Computed values

- amorphous Ta2O5 surface bearing 4.7 OH groups per nm², reaction C4H12NSi* + H2 → C4H13NSi + H* at a full inhibitor layer of bis(dimethylamino)dimethylsilane (bound by SiMe2(NMe2)2 + H* → SiC4H12N* + C2H7N; 3.1 per nm²), surface cell area 1.27 nm², p = 10 Pa: transition-state theory on r²SCAN+rVV10 (remark: this method missed its lab check on layers' densities and losses; from a constrained structure, not a true saddle; one patch of a glass that a learned potential made; the loss may only thin the layer; the slab has a lower form; with estimated vibrations) common logarithm of the net per-site reaction rate in s⁻¹ at 150 °C, competition from other reactions ignored -26.0, common logarithm of the net per-site reaction rate in s⁻¹ at 250 °C, competition from other reactions ignored -20.3, common logarithm of the net per-site reaction rate in s⁻¹ at 350 °C, competition from other reactions ignored -16.4, common logarithm of the net per-site reaction rate in s⁻¹ at 450 °C, competition from other reactions ignored -13.6
- amorphous Al2O3 surface bearing 7.2 OH groups per nm², reaction O-H* + MoCl5 → O-MoCl4* + HCl at a full inhibitor layer of butylphosphonic acid (bound by BuPO3H2 + OH* → PC4H10O3* + H2O; 5.4 per nm²), less one molecule per cell,, surface cell area 1.11 nm², p = 10 Pa: transition-state theory on optB88-vdW//r²SCAN+rVV10 (remark: not checked against measurements; from a constrained structure, not a true saddle; one patch of a glass that a learned potential made; the reference layer relaxed to a lower form; the slab has a lower form; the true top may be higher; with estimated vibrations) common logarithm of the net per-site reaction rate in s⁻¹ at 250 °C, competition from other reactions ignored -14.9, common logarithm of the net per-site reaction rate in s⁻¹ at 400 °C, competition from other reactions ignored -12.1, common logarithm of the net per-site reaction rate in s⁻¹ at 550 °C, competition from other reactions ignored -10.3
- amorphous Si3N4 with 4.3 NH2 and 4.3 NH per nm², reaction [C6H5S]* + HfCl4 → Cl* + [C6H5S]HfCl3 at a full inhibitor layer of benzenethiol (bound by PhSH + NH2* → C6H5S* + NH3; 3.4 per nm²), 1.16 nm² cell, gas at 10 Pa: transition-state theory on ωB97M-V//r²SCAN+rVV10 (remark: not checked against measurements; its edge-sharing tetrahedra may be unusually reactive; one patch of a glass that a learned potential made; the slab has a lower form; with estimated vibrations) common logarithm of the net per-site reaction rate in s⁻¹ at 150 °C, competition from other reactions ignored -21.3, common logarithm of the net per-site reaction rate in s⁻¹ at 250 °C, competition from other reactions ignored -17.6, common logarithm of the net per-site reaction rate in s⁻¹ at 350 °C, competition from other reactions ignored -15.0
- clean W(110) surface, reaction C4H10N* → C4H9N + H* at a full inhibitor layer of butylamine (bound by BuNH2 → C4H10N* + ½ H2; 6.1 per nm²), 1.48 nm² surface unit cell: transition-state theory on r²SCAN+rVV10 (remark: this method missed its lab check on layers' densities and losses; the loss may only thin the layer) common logarithm of the net per-site reaction rate in s⁻¹ at 150 °C, competition from other reactions ignored 1.1, common logarithm of the net per-site reaction rate in s⁻¹ at 250 °C, competition from other reactions ignored 4.5, common logarithm of the net per-site reaction rate in s⁻¹ at 350 °C, competition from other reactions ignored 6.3, common logarithm of the net per-site reaction rate in s⁻¹ at 450 °C, competition from other reactions ignored 7.4
- bare Cu(111), reaction [C4H10O3P]* + Ru(tmm)(CO)3 → [C4H10O3P]Ru(tmm)(CO)2* + CO (Ru(tmm)(CO)3 = tricarbonyl(trimethylenemethane)ruthenium) at a full inhibitor layer of butylphosphonic acid (bound by BuPO3H2 → PC4H10O3* + ½ H2; 5.4 per nm²), 1.48 nm² cell, gas at 10 Pa: transition-state theory on rev-vdW-DF2//r²SCAN+rVV10 (remark: not checked against measurements; from a constrained structure, not a true saddle; the final products' energy is unknown; with estimated vibrations) common logarithm of the net per-site reaction rate in s⁻¹ at 150 °C, competition from other reactions ignored -64.7, common logarithm of the net per-site reaction rate in s⁻¹ at 250 °C, competition from other reactions ignored -52.5, common logarithm of the net per-site reaction rate in s⁻¹ at 350 °C, competition from other reactions ignored -44.1
- amorphous HfO2 surface bearing 6.7 OH groups per nm², reaction [C2H5O]* + HfCp(NMe2)3 → NMe2* + [C2H5O]Hf(C5H5)(NMe2)2 (HfCp(NMe2)3 = (cyclopentadienyl)tris(dimethylamido)hafnium) at a full inhibitor layer of ethanol (bound by EtOH + OH* → C2H5O* + H2O; 5.9 per nm²), surface cell area 1.19 nm², p = 10 Pa: transition-state theory on rev-vdW-DF2//r²SCAN+rVV10 (remark: not checked against measurements; a higher saddle may lie on the way; from a constrained structure, not a true saddle; in the adsorbed product the ligand only bridges to the surface; one patch of a glass that a learned potential made; the constraint may raise the top; with estimated vibrations) common logarithm of the net per-site reaction rate in s⁻¹ at 150 °C, competition from other reactions ignored -38.7, common logarithm of the net per-site reaction rate in s⁻¹ at 250 °C, competition from other reactions ignored -32.7, common logarithm of the net per-site reaction rate in s⁻¹ at 350 °C, competition from other reactions ignored -28.6
- amorphous SiO2 surface bearing 4.1 OH groups per nm², reaction O-H* + SiH3(NSi2H6) → O-SiH3* + disilazane, surface cell area 1.45 nm², p = 10 Pa: transition-state theory on rev-vdW-DF2//r²SCAN+rVV10 (remark: this method missed its lab check on sticking probabilities; one patch of a glass that a learned potential made; the slab has a lower form) common logarithm of the net per-site reaction rate in s⁻¹ at 150 °C, competition from other reactions ignored -0.4, common logarithm of the net per-site reaction rate in s⁻¹ at 250 °C, competition from other reactions ignored -0.8, common logarithm of the net per-site reaction rate in s⁻¹ at 350 °C, competition from other reactions ignored -1.0, common logarithm of the net per-site reaction rate in s⁻¹ at 450 °C, competition from other reactions ignored -1.1
- clean Ru(0001) surface, reaction [C2H3O2]* + MoO2Cl2 → Cl* + [C2H3O2]MoO2Cl* at a full inhibitor layer of acetic acid (bound by AcOH → C2H3O2* + ½ H2; 7.6 per nm²), surface cell area 1.57 nm², p = 10 Pa: transition-state theory on optB88-vdW//r²SCAN+rVV10 (remark: not checked against measurements; a lower path may exist; an unconfirmed saddle; the adsorbed precursor is ionized, so this holds only at about one per cell; the product can fall back, so it assumes a further step that takes 1 s; with estimated vibrations) common logarithm of the net per-site reaction rate in s⁻¹ at 250 °C, competition from other reactions ignored -17.8, common logarithm of the net per-site reaction rate in s⁻¹ at 400 °C, competition from other reactions ignored -16.8, common logarithm of the net per-site reaction rate in s⁻¹ at 550 °C, competition from other reactions ignored -16.2
- bare TiN(100), reaction [C4H9S]* + MoOCl4 → Cl* + [C4H9S]MoOCl3* at a full inhibitor layer of butanethiol (bound by BuSH → C4H9S* + ½ H2; 5.6 per nm²), less one molecule per cell,, 1.78 nm² cell, gas at 10 Pa: transition-state theory on r²SCAN+rVV10 (remark: not checked against measurements; from a constrained structure, not a true saddle; in the adsorbed product the ligand only bridges to the surface; other bonds change too; the adsorbed precursor is ionized, so this holds only at about one per cell; the product can fall back, so it assumes a further step that takes 1 s; the reference layer relaxed to a lower form; the top may be a constrained point on the way into the layer; with estimated vibrations) common logarithm of the net per-site reaction rate in s⁻¹ at 250 °C, competition from other reactions ignored 1.3, common logarithm of the net per-site reaction rate in s⁻¹ at 400 °C, competition from other reactions ignored -2.2, common logarithm of the net per-site reaction rate in s⁻¹ at 550 °C, competition from other reactions ignored -4.4